Calculated properties

| Crystal | Space group | Method | λ_dip (reflectance) [nm] | dip reflectivity R_dip [%] |
|---|---|---|---|---|
| monoclinic ZnCu6Ti | C2/m, no. 12 | r2SCAN meta-GGA | 700 | 57 |
| tetragonal Al2Ru3Zr | P4/mmm, no. 123 | r2SCAN meta-GGA | 720 | 36 |
| hexagonal In3Au2PtY3 | P-62m, no. 189 | r2SCAN meta-GGA | 420 | 44 |
| LaYCu2 | Amm2 | r2SCAN meta-GGA | 400 | 38 |
| BaZr3N4 | P63/mmc | r2SCAN meta-GGA | 530 | 7 |
| cubic Y6CaTe8 | Fm-3m, no. 225 | r2SCAN+rVV10 | 680 | 9 |
| hexagonal Hf2Si | P-62m, no. 189 | r2SCAN meta-GGA | 410 | 37 |
| orthorhombic Al4PtRu3 | Pmmm, no. 47 | r2SCAN meta-GGA | 660 | 37 |
| rhombohedral Au4AgMg2La | R-3m, no. 166 | r2SCAN meta-GGA | 440 | 58 |
| tetragonal Ir4YLa2Ge3 | P-4m2, no. 115 | r2SCAN meta-GGA | 670 | 42 |
| orthorhombic RhTiZr | Imma, no. 74 | r2SCAN meta-GGA | 420 | 51 |
| tetragonal TiAs2 | I4/mcm, no. 140 | r2SCAN meta-GGA | 420 | 44 |
| RhZnSn | P4/nmm | r2SCAN meta-GGA | 550 | 32 |
| cubic CuPtSc2 | Fm-3m, no. 225 | r2SCAN meta-GGA | 440 | 21 |
| cubic AgCuYCa | F-43m, no. 216 | r2SCAN meta-GGA | 400 | 28 |
| tetragonal ordered Mg0.25Zn0.75Al3 | P4/mmm, no. 123 | r2SCAN meta-GGA | 700 | 79 |
| rhombohedral Zn2Pd4ScY | R-3m, no. 166 | r2SCAN meta-GGA | 450 | 35 |
| tetragonal Al4CuIr3Y2 | P-4m2, no. 115 | r2SCAN meta-GGA | 510 | 49 |
| tetragonal Ag2Mg6Sr | P4/mmm, no. 123 | r2SCAN meta-GGA | 690 | 79 |
| monoclinic AuIrTi | C2/m, no. 12 | r2SCAN meta-GGA | 460 | 50 |
| CuAuIn2Se4 | I-42m | r2SCAN+rVV10 | 540 | 26 |
| AgZn8Ga2 | C2/m | r2SCAN meta-GGA | 430 | 77 |
| hexagonal NiYAs | P-6m2, no. 187 | r2SCAN meta-GGA | 450 | 25 |
| trigonal Ni2HfP2 | P-3m1, no. 164 | r2SCAN meta-GGA | 470 | 39 |